Calculated properties

When Fe2ScOsO8 [#65] is calculated with HSE06, the sizes of the largest moments within atomic spheres (Fe) is 3.92 μB and the sizes of the largest moments within atomic spheres (Os) is 0.42 μB.
We ran HSE06 on K2CuP4O12 [#9] and found that its sizes of the largest moments within atomic spheres (Cu) is 0.81 μB.
When TiH2Br3 [P63/mmc] is calculated with HSE06, the sizes of the largest moments within atomic spheres (Ti) is 0.78 μB.
We ran HSE06 on LiMn3CrO8 [#160] and found that its sizes of the largest moments within atomic spheres (Mn) is 2.70 μB and its sizes of the largest moments within atomic spheres (Cr) is 2.44 μB.